Computed values

According to PBEsol, BaFeSi$_4$O$_{10}$ (space group P4/ncc) has an energy of formation of -2.66 eV per atom. At the r2SCAN+D3 level, Ba$_2$GdInSe$_5$ (space group Cmc2$_1$) shows an energy of formation of -1.93 eV per atom. At the optB88-vdW level, iseite (Mn$_2$Mo$_3$O$_8$) shows an energy of formation of -2.04 eV per atom. According to optB86b-vdW, rock-salt strontium telluride (space group Fm-3m) has an energy of formation of -1.80 eV per atom.